Simulation summary

crystal  symmetry  system  method  remark  γ_surf [J m⁻²]
Ba3O  #67  (110) surface plane, 6.0 Å film  HSE06 hybrid DFT  doubtful: it includes the strain energy of another functional's geometry  0.3
MnCo5  P4/mmm  (110) surface, 6.9 Å film  DFT (PBEsol)  -  3.1
V3C  #63  (010) surface plane, 12.6 Å film  r2SCAN+rVV10  -  3.4
NbRhNi  #38  (100) surface plane, 13.5 Å film  MS0  doubtful: it includes the strain energy of another functional's geometry  2.5